DFT results

| compound | symmetry | method | energy of formation [eV per atom] |
|---|---|---|---|
| Ba16MgMn7I48 | P-1 | r²SCAN+U+rVV10 | -1.69 |
| LiWO2(AsO4) | Pna21 | r²SCAN | -1.94 |
| Rb3FeS3 | Cmce | r²SCAN | -1.19 |
| NaAg2 | No. 227 | r²SCAN | -0.07 |
| monoclinic Ba2BiTaO6 | - | r²SCAN+rVV10 | -2.84 |
| Dy2Ir2Zn | No. 71 | r²SCAN | -0.89 |
| BaSi6N8 | Imm2 | r²SCAN | -1.32 |
| Ti5Te | No. 12 | GGA-PBEsol | -0.24 |